* LaIn₂N₃ in P3̄m1, P3̄m1 configuration, 33% heteroatomic pairs: PBEsol lattice constant a 3.478 Å, lattice constant c 8.162 Å, density 7.974 g/cm³, mean distance to the nearest neighbour 2.407 Å
* NdCo9Ga4 in I4/mcm: PBE lattice constant a 7.978 Å, lattice constant c 11.73 Å
* WMoS2Se2, sheet: PBEsol lattice constant a 3.209 Å, lattice constant b 5.545 Å, mean distance to the nearest neighbour 2.433 Å, height between the outermost atoms 3.371 Å, shortest distance from S to its first shell of neighbours 2.386 Å, longest distance from S to its first shell of neighbours 2.400 Å
* Ca2TiZrO6 in P4/mmm: r2SCAN lattice constant a 5.625 Å, lattice constant c 4.014 Å, density 4.121 g/cm³, mean distance to the nearest neighbour 2.127 Å, shortest distance from Zr to its first shell of neighbours 2.007 Å, longest distance from Zr to its first shell of neighbours 2.052 Å
* NaCsGeF6 in F-43m: PBEsol lattice constant a 8.496 Å, density 3.710 g/cm³, mean distance to the nearest neighbour 2.027 Å
* Cr₆Co₁₆Ge₇ in Fm3̄m: PBE lattice constant a 11.30 Å
* h-boron nitride, uniaxial [0001] strain of -0.8%: rev-vdW-DF2 lattice constant a 2.510 Å, lattice constant c 6.495 Å, density 2.326 g/cm³, mean distance to the nearest neighbour 1.449 Å, shortest distance from N to its first shell of neighbours 1.449 Å, longest distance from N to its first shell of neighbours 1.449 Å [measured: unstrained BN (hexagonal (h-BN), P63/mmc): a = 2.504, c = 6.661 Å; unstrained BN (hexagonal, P63/mmc): density = 2.29 g/cm³ (specific gravity, displacement)]
* MoSeTe, ultrathin sheet: PBE lattice constant a 3.438 Å, lattice constant b 5.938 Å, mean distance to the nearest neighbour 2.606 Å, height between the outermost atoms 3.664 Å
* MgCd3S2Se2 in Amm2, -2.4% biaxial strain in the (010) plane: PBEsol lattice constant a 4.085 Å, lattice constant b 8.566 Å, lattice constant c 11.50 Å, density 4.816 g/cm³, mean distance to the nearest neighbour 2.506 Å, shortest distance from Se to its first shell of neighbours 2.543 Å
* ZrTiO₄ (zirconium titanate) in I4̄m2, uniaxial [110] strain of -0.5%: PBEsol lattice constant a 3.882 Å, lattice constant c 10.16 Å, density 4.403 g/cm³, mean distance to the nearest neighbour 1.979 Å, shortest distance from O to its first shell of neighbours 1.967 Å, longest distance from O to its first shell of neighbours 2.172 Å [measured: unstrained ZrTiO4 (orthorhombic, Pbcn): density = 5.06 g/cm³]
* InGa₄AlN₆ in Cm, +1% (010) biaxial strain: PBEsol lattice constant a 12.02 Å, lattice constant b 3.200 Å, lattice constant c 7.765 Å, density 5.819 g/cm³, mean distance to the nearest neighbour 1.950 Å, shortest distance from Ga to its first shell of neighbours 1.931 Å
* K₂Br₃ in R3̄c, 2 GPa: PBEsol lattice constant a 8.483 Å, lattice constant c 14.59 Å, density 3.483 g/cm³, mean distance to the nearest neighbour 3.100 Å, shortest distance from Br to its first shell of neighbours 3.100 Å, longest distance from Br to its first shell of neighbours 3.121 Å
* SnGe₂N₄ in R3m: PBEsol lattice constant a 6.006 Å, lattice constant c 14.88 Å, density 6.858 g/cm³, mean distance to the nearest neighbour 1.981 Å
* TiNbMo₂ in Imm2, +2.4% (001) biaxial strain: PBEsol lattice constant a 3.232 Å, lattice constant b 4.529 Å, lattice constant c 8.849 Å, density 8.531 g/cm³, mean distance to the nearest neighbour 2.691 Å, shortest distance from Ti to its first shell of neighbours 2.754 Å
* gamma-Zn₃P₂O₈, uniaxial [010] strain of -1%: PBEsol lattice constant a 5.057 Å, lattice constant b 8.361 Å, lattice constant c 8.706 Å, density 4.015 g/cm³, mean distance to the nearest neighbour 1.642 Å, shortest distance from Zn to its first shell of neighbours 1.939 Å [measured: unstrained Zn3P2O8 (monoclinic): density = 4 g/cm³ (288 K)]
* VNbAs₂Cl₂ in P2/m: PBEsol lattice constant a 5.912 Å, lattice constant b 3.271 Å, lattice constant c 6.484 Å, density 5.301 g/cm³, mean distance to the nearest neighbour 2.449 Å, β of the conventional cell 114.4 °
* nevskite (bismuth monoselenide), -1.6% (0001) biaxial strain: PBE+D3(BJ) lattice constant a 4.153 Å, lattice constant c 23.00 Å, density 8.353 g/cm³, mean distance to the nearest neighbour 2.920 Å, shortest distance from Bi to its first shell of neighbours 2.856 Å, longest distance from Bi to its first shell of neighbours 3.406 Å [measured: unstrained BiSe (P-3m1): a = 5.99 Å (298 K); unstrained BiSe (hexagonal, P-3m1): density = 8.4 g/cm³]
* RhPd₂ in C2/m: PBE lattice constant a 14.28 Å, lattice constant b 2.774 Å, lattice constant c 4.775 Å, density 11.76 g/cm³, mean distance to the nearest neighbour 2.709 Å, β of the conventional cell 109.4 °
* W₂SeTe₃ in P3m1, -0.8% (0001) biaxial strain: PBE+D3(BJ) lattice constant a 3.415 Å, lattice constant c 13.54 Å, density 10.07 g/cm³, mean distance to the nearest neighbour 2.660 Å, shortest distance from W to its first shell of neighbours 2.554 Å, longest distance from W to its first shell of neighbours 2.720 Å
* CuO (copper monoxide) in P6₃/mmc, 1.5 GPa: PBE+D3(BJ) lattice constant a 3.202 Å, lattice constant c 16.43 Å, density 5.435 g/cm³, mean distance to the nearest neighbour 1.849 Å, shortest distance from Cu to its first shell of neighbours 1.848 Å, longest distance from Cu to its first shell of neighbours 1.849 Å [measured: CuO (C2/c) at ambient pressure: density = 6.4 g/cm³ (293 to 298 K)]
* Sn₅ZnO₆ in Pmm2, uniaxial [010] strain of +2%: r2SCAN+D3(BJ) lattice constant a 3.732 Å, lattice constant b 11.66 Å, lattice constant c 4.735 Å, density 6.086 g/cm³, mean distance to the nearest neighbour 2.139 Å, shortest distance from Zn to its first shell of neighbours 1.963 Å
* TaVS₅ in I4mm, 1 GPa: PBEsol lattice constant a 6.241 Å, lattice constant c 10.91 Å, density 3.064 g/cm³, mean distance to the nearest neighbour 2.198 Å, shortest distance from V to its first shell of neighbours 2.144 Å, longest distance from V to its first shell of neighbours 2.215 Å
* TlCdVF₆ in P4₂nm: PBE+U lattice constant a 5.406 Å, lattice constant c 10.45 Å
* FeCoPtNi in Pmmm, uniaxial [001] strain of -1.6%: PBEsol lattice constant a 3.605 Å, lattice constant b 3.629 Å, lattice constant c 3.623 Å, density 12.91 g/cm³, mean distance to the nearest neighbour 2.556 Å, shortest distance from Co to its first shell of neighbours 2.556 Å
* Ti2VWSi8 in C222, -2% biaxial strain in the (001) plane: r2SCAN lattice constant a 7.996 Å, lattice constant b 8.306 Å, lattice constant c 4.692 Å, density 5.917 g/cm³, mean distance to the nearest neighbour 2.459 Å, shortest distance from W to its first shell of neighbours 2.533 Å
* WMo₃S₄Se₄ in Pm, -1% (001) biaxial strain: PBE+D3(BJ) lattice constant a 5.502 Å, lattice constant b 3.181 Å, lattice constant c 12.55 Å, density 6.926 g/cm³, mean distance to the nearest neighbour 2.436 Å, shortest distance from Se to its first shell of neighbours 2.516 Å
* GeSiN₂O in P2₁, +2.25% (100) biaxial strain: PBE lattice constant a 5.365 Å, lattice constant b 5.142 Å, lattice constant c 5.551 Å, density 3.529 g/cm³, mean distance to the nearest neighbour 1.715 Å, shortest distance from Si to its first shell of neighbours 1.642 Å
* HfZrS2Se2 in Pm, +2.4% uniaxial strain along [010]: PBE+D3(BJ) lattice constant a 5.879 Å, lattice constant b 3.766 Å, lattice constant c 6.323 Å, density 5.835 g/cm³, mean distance to the nearest neighbour 2.582 Å, shortest distance from Zr to its first shell of neighbours 2.551 Å
* Sc₄AlN₅ in C2/m, +2% (010) biaxial strain: PBE lattice constant a 10.61 Å, lattice constant b 3.113 Å, lattice constant c 7.846 Å, density 4.062 g/cm³, mean distance to the nearest neighbour 2.204 Å, shortest distance from Sc to its first shell of neighbours 2.217 Å
* BaCoGaF₇ in C2: PBE+U lattice constant a 10.93 Å, lattice constant b 9.983 Å, lattice constant c 5.668 Å, β of the conventional cell 117.7 °
* HfSeTe, sheet: r2SCAN lattice constant a 3.885 Å, mean distance to the nearest neighbour 2.743 Å, height between the outermost atoms 3.269 Å
* Cu₄PbP₁₀ in R3m: PBEsol lattice constant a 7.288 Å, lattice constant c 17.79 Å, density 4.695 g/cm³, mean distance to the nearest neighbour 2.238 Å